First-principles data

Formula  Case  Theory  Remark  Energy of the solute at its most stable segregation site minus that on a substitutional site in bulk NiAl [eV]
Mn substituting for Ni at the Σ5 (210)[001] symmetric tilt grain boundary in NiAl with the CsCl structure  solute coverage of one atom per 0.73 nm²  r²SCAN  not checked against measurements  -0.54